[rev-vdW-DF2] ZnMgI4 in P2/m, 2D form, 1-layer-thick film: conduction band minimum below the vacuum level = 4.40 eV
[vdW-DF] (010) Ga2InP2As surface in Cm, thickness t = 8.0 Å: conduction band minimum below the vacuum level = 3.88 eV
[PBEsol] Be3Zn3S4Se2 in Cm, (010) surface, 16.8 Å film: conduction band minimum below the vacuum level = 3.31 eV
[PBE+D3(BJ)] delta-gallium selenide, 2D form, 3 monolayers: conduction band minimum below the vacuum level = 4.05 eV; vs experiment: GaSe (phase not stated): electron affinity = 3.35 eV